Sr2V2OF10 (Cmce) by r²SCAN+U -> electron occupation of the 3d subshell per vanadium atom 2.8, mean energy of the filled vanadium 3d states measured from the Fermi level -4.20 eV, electron occupation of the 2p subshell per oxygen atom 4.4, mean energy of the filled oxygen 2p states measured from the Fermi level -3.70 eV, electron occupation of the 2p subshell per fluorine atom 5.6, mean energy of the filled fluorine 2p states measured from the Fermi level -4.94 eV
K2BaRhO4 (I-4m2) by DFT-r2SCAN -> electron occupation of the 2p subshell per oxygen atom 5.0, O 2p-band center vs. VBM (occupied states) -2.14 eV